Computed values

Calculations on a (100) slab of barium titanium selenide (Ba2TiSe4) (I4/mmm) (d_slab = 9.8 Å) with r²SCAN+SOC (remark: doubtful: it includes the strain energy of another functional's geometry) yield a surface energy per unit area of 0.4 J m-2.
Calculations on a (110) slab of Sc-Co-Pd compound Sc3Co2Pd (P4/mmm) (d_slab = 4.4 Å) with HSE06 (remark: doubtful: it includes the strain energy of another functional's geometry) yield a surface energy per unit area of 1.6 J m-2.
Calculations on a (110) slab of cesium nickel sulfide (Cs2Ni3S4) (Fmmm) (d_slab = 7.6 Å) with r2SCAN yield a surface energy per unit area of 0.8 J m-2.
With SevenNet-l3i5 (machine-learned potential), we obtain for a (110) slab of Nb-Pd compound NbPd2 (I4/mmm) (d_slab = 4.7 Å) a surface energy per unit area of 1.2 J m-2.
Calculations on the (001) surface of SrIrO4 (C2/c) (7.6 Å film) with PBEsol yield a surface energy per unit area of 0.6 J m-2.
Calculations on the (001) surface of Ti3MoIr (Cmcm) (4.4 Å film) with r²SCAN+SOC (remark: doubtful: it includes the strain energy of another functional's geometry) yield a surface energy per unit area of 2.3 J m-2.
Calculations on the (100) surface of MgLaGa2Al (I-4m2) (8.6 Å film) with HSE06 (remark: doubtful: it includes the strain energy of another functional's geometry) yield a surface energy per unit area of 1.1 J m-2.
With PET-OMat-S (machine-learned potential), we obtain for a (0001) slab of Ca-Pd-Au compound CaPd3Au2 (R-3m) (d_slab = 21.0 Å) a surface energy per unit area of 0.9 J m-2.
With HSE06, we obtain for a (0001) slab of Fe-Co compound FeCo4 (P-3m1) (d_slab = 20.2 Å) (remark: doubtful: it includes the strain energy of another functional's geometry) a surface energy per unit area of 1.8 J m-2.
With HISS+SOC, we obtain for a (11-20) slab of gold copper gallium oxide (AuCuGa2O4) (P-6m2) (d_slab = 4.5 Å) (remark: doubtful: it includes the strain energy of another functional's geometry) a surface energy per unit area of 1.1 J m-2.
With r2SCAN, we obtain for a (11-20) slab of Mn-Cu-Ga compound MnCuGa (P-6m2) (d_slab = 4.1 Å) (remark: doubtful: it includes the strain energy of another functional's geometry) a surface energy per unit area of 1.4 J m-2.
Calculations on a (110) slab of Mn-Co-Sn compound Mn2CoSn (F-43m) (d_slab = 8.4 Å) with LDA (remark: doubtful: it includes the strain energy of another functional's geometry) yield a surface energy per unit area of 2.5 J m-2.
With PET-OMat-S (machine-learned potential), we obtain for a (10-10) slab of Ta-Mo compound TaMo7 (R-3m) (d_slab = 6.4 Å) a surface energy per unit area of 3.0 J m-2.
With MACE-MPA-0 (machine-learned potential), we obtain for a (110) slab of Hf-Mo-Ru compound Hf3MoRu2 (P4/mmm) (d_slab = 4.5 Å) a surface energy per unit area of 2.0 J m-2.
With HISS+SOC, we obtain for the (110) surface of ZrIrCoZn (F-43m) (8.7 Å film) (remark: doubtful: it includes the strain energy of another functional's geometry) a surface energy per unit area of 2.3 J m-2.
With HSE06, we obtain for a (100) slab of Ca-Mg-La compound CaMg5La2 (I4/mmm) (d_slab = 7.4 Å) (remark: doubtful: it includes the strain energy of another functional's geometry) a surface energy per unit area of 0.7 J m-2.